DFT results

r2SCAN+rVV10 run on clean (010)-oriented NiSi surface (Pnma convention, b shorter than a and c), surface Si atom (bonded to 4 Ni and Si, and to N of the adsorbate; 0.1 Å above the adsorbate-free surface's top heavy atom; one of 3 alike) beside reacted Sn(NMe2)4 (split into C6H18N3Sn (on Ni and Si) and C2H6N (on Si)), coverage = 0.44/nm2 (remark: the thin slab distorts; the surface is metastable, as it has a lower form; other products may be lower) finished: smallest bonded Si–Ni distance = 2.24 angstrom, Si-Ni bond length (max) = 2.42 angstrom, d_Si-Si = 2.46 angstrom, bond length between surface Si and adsorbate N = 1.89 angstrom